SrCu2Ga3 in P6/mmm was studied in r²SCAN, where its quadrupole coupling size (Cu) equals 3.72 MHz, its highest NQR line (Cu) equals 1.86 MHz, its field gradient Vzz (Ga) equals -4.87 ×10²¹ V/m², its field gradient's asymmetry (Ga) equals 0.28, its quadrupole coupling size (Ga) equals 20.1 MHz and its highest NQR line (Ga) equals 10.2 MHz.